{"compound": "bare θ-TaN(0001), ending in Ta", "system": "surface Ta atom (bonded to 3 N, and to O of the adsorbate; level with the adsorbate-free surface's top heavy atom; one of 6 alike) beside reacted RuO4 (split into Ru (on Ta) and 4 × O (on Ta)), θ = 1.12 nm⁻²", "method": "RPBE ΔSCF on r2SCAN+rVV10 geometries", "remark": "its lab check passed, but had no case like this; the surface is metastable, as it has a lower form; its calibration, in a metal, may not carry over; other products may be lower", "Ta 4f7/2 binding energy (referenced to the Fermi level, calibrated to one measured line) [eV]": 22.98}
{"compound": "amorphous SiO₂ with 4.1 OH groups/nm²", "system": "Ta atom (in C6H18N3Ta; bonded to 3 N, and to 2 O of the surface) of the adsorbed product of the step O-H* + O-Ta(NMe2)4* → (O)2Ta(NMe2)3* + HNMe2 (earlier: Ta(NMe2)5 binds at O-H and loses NMe2 as HNMe2), θ = 0.69 nm⁻²", "method": "r2SCAN ΔSCF on r2SCAN+rVV10 geometries", "remark": "its lab check passed, but had no case like this; one small patch, and a learned potential made the glass; the surface is metastable, as it has a lower form; its calibration, in a metal, may not carry over; the product may have lower forms; less sure for a transition metal in a compound", "Ta 4f7/2 binding energy (referenced to the vacuum level of the adsorbate-free surface, calibrated to one measured line) [eV]": 30.56}
{"compound": "bare Ta(110)", "system": "surface Ta atom (bonded to 10 Ta, and to N and F of the adsorbate; 0.2 Å above the adsorbate-free surface's top heavy atom) beside reacted NF3 (split into N (on Ta) and 3 × F (on Ta)), coverage 0.81 per nm²", "method": "PBEsol ΔSCF on r2SCAN+rVV10 geometries", "remark": "its lab check passed, but had no case like this; other products may be lower", "Ta 4f7/2 binding energy (referenced to the Fermi level, calibrated to one measured line) [eV]": 22.38, "ΔE_B(Ta 4f7/2) relative to the substrate line [eV]": 0.82}